Calculated properties

HISS gives RuRhCdSn (F-43m) an atomic volume of 15.9 Å3/atom.
DFT (PBEsol) predicts that TiRu5 (Cmmm) has an atomic volume of 13.8 Å3/atom.